a-Al0.5Si0.5O1.6N0.1 by DFT-r2SCAN (remark: a learned potential made the glass) -> static dielectric constant 6.21
a-Al0.39Si0.35B0.26O0.67N0.67 by DFT-r2SCAN (remark: a learned potential made the glass) -> static dielectric constant 7.21
a-Hf0.88Lu0.12O0.78N0.78 by DFT-r2SCAN (remark: a learned potential made the glass) -> static dielectric constant 24.7
amorphous B35C30H25Si10 at 1.457 g/cm³ by r2SCAN with HSE06's shift (remark: a learned potential made the glass; this method failed a lab check: refractive index) -> index of refraction at 633 nm 2.119